Calculated properties

Crystal  Symmetry  Method  Formation energy [eV per atom]
tetragonal CuNPdSr2  P4/mmm, #123  LDA  -0.56
Cs2HgPbCl6  Fm-3m  PET-MAD-S 1.6 (machine-learned potential)  -1.62